DFT results

SrBe$_{2}$N$_{2}$ (space group I4/mcm), gap: G0W0, wavelength: 1310, height: 262; r2SCAN with the gap of G0W0 from r2SCAN, with independent particles; n$_{max}$ at 1310 nm: 2.10
AgInSeS (space group I2$_{1}$2$_{1}$2$_{1}$); r2SCAN with the gap of HSE06, with independent particles; n$_{max}$ at 1310 nm: 2.66
CuMg$_{2}$InSe$_{4}$ (space group Pmn2$_{1}$); r2SCAN with the gap of HSE06, with independent particles; n$_{max}$ at 1310 nm: 2.44
Cu$_{2}$CdSiTeS$_{3}$ (space group Cm); r2SCAN with the gap of HSE06, with independent particles; n$_{max}$ at 1310 nm: 2.77
CuHg$_{2}$AlS$_{4}$ (space group I$\bar{4}$); r2SCAN with the gap of HSE06, with independent particles; n$_{max}$ at 1310 nm: 2.80
Sc2SnTe4 (space group C2/m); r2SCAN with the gap of HSE06, with independent particles; n$_{max}$ at 1310 nm: 3.84
AgZn$_{2}$AlSe$_{4}$ (space group I$\bar{4}$2m); r2SCAN with the gap of HSE06, with independent particles; n$_{max}$ at 1310 nm: 2.49
Tl$_{2}$Se (space group P31m); r2SCAN with the gap of HSE06, with independent particles; n$_{max}$ at 1310 nm: 4.23